First-principles data

HgCd4Te5 [R3m], interstitial Ag / r²SCAN+rVV10 (remark: may include the filling of a band) / binding energy of an extra silver atom to the host lattice: -1.30 eV
Sc6Ru7Ga16 [Fm-3m], (110) surface / r²SCAN+rVV10 / specific surface energy: 1.6 J/m2
MnB4 [Pnnm], (101) surface / DFT-r2SCAN (remark: on (101), with the saddle 0.07 eV below the gas) / r2SCAN activation energy for H$_2$O dissociation from the gas phase: 0.00 eV
Ag3NSeO3 [R3c] / DFT-r2SCAN / theoretical electronic band gap: 0.9 eV
Y3NiRh [P21/m], (101) surface, no spin / DFT-r2SCAN / specific surface energy: 1.1 J/m2
Cu16NiFe7Sn8Se32 [Cm] / DFT-r2SCAN / modulus of rigidity: 22 GPa / Young's modulus of elasticity: 58 GPa
CsSmS$_2$ [R$\bar{3}$m] / r²SCAN+rVV10 / modulus of rigidity: 27 GPa / Young's modulus of elasticity: 68 GPa
Ga$_2$MoO$_6$ [P4$_2$/mnm] / r²SCAN+U+rVV10 / net magnetization: 0.0 μB/atom
Na$_2$PbIn$_2$O$_6$ [C2/m], (10$\bar{1}$) slab / DFT-r2SCAN / specific surface energy: 0.7 J/m2
Fe$_7$Co$_4$Ga [P$\bar{1}$], (001) slab / the study of adsorption in BEEF-vdW (on RPBE's structures) / BEEF-vdW error estimate for E$_{ads}$(H): 0.07 eV / BEEF-vdW error estimate for E$_{ads}$(Cl): 0.14 eV / Bayesian error estimate (BEEF-vdW) for the difference in hydrogen and chlorine adsorption energies: 0.15 eV
HfNbC [P4/nmm], non-spin-polarized / DFT-r2SCAN / mass per unit volume: 10.72 g/cm^3 / crystal binding energy relative to isolated atoms: 7.48 eV per atom / electronic density of states at the Fermi level N(E$_F$): 0.568 per eV per atom
Mg$_3$Zn$_{12}$SnSe$_{16}$ [I$\bar{4}$m2] / r²SCANh / mean atomic volume: 24 Å^3/atom
YZr$_2$Ga [Cmcm] / DFT-r2SCAN / mean atomic volume: 24 Å^3/atom
LaMnSi2 [Cmcm], (010) surface, slab: large / DFT-r2SCAN / nitrogen adsorption energy calculated with the r²SCAN functional: -1.29 eV
Ca$_7$Pt$_{24}$SnO$_{48}$ [Cmmm] / DFT-r2SCAN / mean atomic volume: 12 Å^3/atom
Mg$_3$RuO$_6$ [R$\bar{3}$], (3$\bar{2}$$\bar{1}$2) slab / DFT-r2SCAN / specific surface energy: 1.1 J/m2
Li2HfO3 [Cmmm] / DFT-r2SCAN / theoretical electronic band gap: 4.6 eV
ordered BeTe$_{0.75}$Se$_{0.25}$ [P$\bar{4}$m2], (114) slab / DFT-r2SCAN / r2SCAN-calculated energy of nondissociative adsorption of CH$_4$: -0.07 eV
ScHf36Si17C18 [P-6m2] / DFT-r2SCAN / bulk modulus B$_0$: 164 GPa
Lu$_2$ZrO$_5$ [P1] / DFT-r2SCAN / bulk modulus B$_0$: 169 GPa
LaHf$_3$N$_5$ [Cmcm] / DFT-r2SCAN / E$_{form}$: -1.9 eV per atom
RuTlSn$_4$ [Cmcm], (010) slab / DFT-r2SCAN (remark: on (010), C nearest to Tl, O to Sn) / E$_{FS}$(CO$_2$ dissociation, adjacent fragments, r²SCAN): 1.21 eV
MgZr$_3$N [Pm$\bar{3}$m], hydrogen at an interstitial site ($\mathrm{H_{i}}$) / DFT-r2SCAN / binding energy of an extra hydrogen atom to the host lattice: 0.38 eV / ΔV$_{rel}$(H_i): 0.3 Å^3 / difference in total cell magnetic moment (with minus without one interstitial H atom): 0.00 μ_B
ordered Cd$_{0.875}$Zn$_{0.125}$Te [F$\bar{4}$3m], magnesium at an interstitial site ($\mathrm{Mg_{i}}$) / r²SCAN+rVV10 (remark: with one Cd atom pushed out of its site) / insertion voltage V$_{ins}$ (one Mg atom added): -0.42 V / ΔV$_{rel}$(Mg_i): 19.0 Å^3
TmNb2Fe9 [R-3m] / DFT-r2SCAN / E$_{form}$: 0.0 eV per atom
LiCuInGaTe$_4$ [I$\bar{4}$] / r²SCAN+rVV10 / mean atomic volume: 30 Å^3/atom
Pd3Ag2S [P4132], (211) surface / DFT-r2SCAN / energy of adsorption of OH (r²SCAN meta-GGA): -0.13 eV / energy of adsorption of OOH (r²SCAN meta-GGA): 3.20 eV / r2SCAN adsorption energy difference (OH minus OOH): -3.328 eV
Y6GaSe4S [C2/m], neutral Ga vacancy, Ga-rich / r²SCAN+rVV10 / E$_{form}$: 2.6 eV
Ag$_2$InBSe$_4$ [I$\bar{4}$] / a search for surface states (r²SCAN) / theoretical extension of empty surface states into the gap from the conduction band edge: 0.00 eV / theoretical energy by which filled surface states extend into the bandgap: 0.00 eV / theoretical total extent of surface states into the band gap: 0.00 eV
Mg$_{16}$Ti$_7$SnO$_{32}$ [C2] / r²SCANh / theoretical SOC-corrected band gap: 5.00 eV / mass per unit volume: 3.74 g/cm^3 / E$_{compound}$ − E$_{competing}$ phases: 7 meV atom⁻¹
Ag3Cd [I4/mmm] / DFT-r2SCAN / bulk modulus B$_0$: 96 GPa
half-Heusler ScNiSb, (110) slab, non-spin-polarized / DFT-r2SCAN / specific surface energy: 1.5 J/m2